Compound & Case & Functional & Remark & Base-10 logarithm of the per-site net rate in s⁻¹ at 150 °C, assuming no competing reactions & Base-10 logarithm of the per-site net rate in s⁻¹ at 250 °C, assuming no competing reactions & Base-10 logarithm of the per-site net rate in s⁻¹ at 350 °C, assuming no competing reactions \\
\hline
amorphous SiO₂ with 4.1 OH/nm² & reaction O-H* + Hf(NMe2)4 → O-Hf(NMe2)3* + HNMe2 (Hf(NMe2)4 = tetrakis(dimethylamido)hafnium) at a full inhibitor layer of butanoic acid (bound by nPrCOOH + OH* → C4H7O2* + H2O; 3.4 per nm²), 1.45 nm² slab cell, gas phase at 10 Pa & transition-state theory on ωB97M-V//r2SCAN+rVV10 & not checked against measurements; an unconfirmed saddle; one patch of a glass that a learned potential made; the slab has a lower form; with estimated vibrations & -8.0 & -7.4 & -7.1 \\